First-principles data

At the DFT (r2SCAN) level, Lu2Hf2TaAg3 (space group P4/nmm) shows a density of 12.05 g/cm³, an energy above competing phases of 52 meV/atom, a cohesive energy of 4.89 eV/atom and a states at Fermi level of 0.69 per eV per atom.